Computed values

According to r2SCAN, Mn3FeP4 in Pm, monoclinic has an elastic modulus c44 of 115 GPa, an elastic modulus c55 of 147 GPa, an elastic modulus c66 of 144 GPa, an elastic modulus c15 of 0.6 GPa, an elastic modulus c25 of 3.9 GPa and an elastic modulus c35 of 0.3 GPa.
According to r2SCAN, AgZn5Al6 in Cmmm, orthorhombic has an average Ag Bader charge of -0.96 e, an average Zn Bader charge of -0.40 e and an average Al Bader charge of 0.50 e.
At the HSE06 level, K3NpSb2Te6 in C2/m shows a calculated min. direct gap of 2.00 eV.
At the r2SCAN level, La2AgO2 in I4/mmm, tetragonal shows a V_zz at the Ag nucleus of 13.8 ×10²¹ V/m², an EFG asymmetry parameter η at the Ag site of 0.00, a V_zz at the La nucleus of 4.13 ×10²¹ V/m², an EFG asymmetry parameter η at the La site of 0.00, an absolute value of eQV_zz/h at the lanthanum nucleus of 20.6 MHz and a highest zero-field quadrupole resonance frequency of the La nuclei of 4.41 MHz.
At the r2SCAN level, CaMgGe in Pnma shows a ΔH_f of -0.66 eV atom⁻¹.
At the r2SCAN level, TiPt3 in P63/mmc shows a Ti 3d orbital occupancy per atom of 2.8, a centroid of the occupied Ti 3d PDOS (E_F = 0) of -3.08 eV, a Pt 5d orbital occupancy per atom of 8.9 and a centroid of the occupied Pt 5d PDOS (E_F = 0) of -3.91 eV.
According to r2SCAN, HfNi3P2 in C2/m, monoclinic has a calculated band gap with SOC of 0.00 eV.
At the r2SCAN level, LaAu3Ga4 in P4/mmm, tetragonal (remark: metallic, and in good metals electrons carry most of the heat) shows a bulk/shear modulus ratio of 4.11, a longitudinal acoustic velocity of 3.50 km s⁻¹, a speed of sound (transverse waves) of 1.50 km s⁻¹, a Debye-averaged speed of sound of 1.70 km s⁻¹, a T_D of 185 K and a κ_min of 0.49 W m-1 K-1.
At the r2SCAN level, Sc2MnPtC in P4/mmm, tetragonal shows an imaginary dielectric function ε_2 (interband only) at 3 eV of 12 and an imaginary dielectric function ε_2 (interband only) at 5 eV of 8.1.
At the r2SCAN level, Y2Co2In in C2/c shows a plasma energy ħω_p of 2.12 eV, an rms electron group velocity at E_F of 2.10 ×10⁵ m/s, a ρλ of 25.2 ×10⁻¹⁶ Ω m², a smallest principal plasma frequency of 2.03 eV, a highest plasma frequency ω_p in any direction of 2.26 eV and a resistivity scaling figure of merit ρλ for the best axis of 23.2 ×10⁻¹⁶ Ω m².
According to r2SCAN, Y4PNSe2 in P2/m, monoclinic has a ratio of absorption cross-section to particle volume for a small sphere suspended in water at wavelengths of 400 to 700 nm of 14 μm²/μm³ and a ratio of absorption cross-section to particle volume for a small sphere suspended in water at wavelengths of 700 to 1350 nm of 16 μm²/μm³.
At the r2SCAN level, cubic SrRuO3 in Pm-3m shows a DOS at E_F of 0.23 per eV per atom.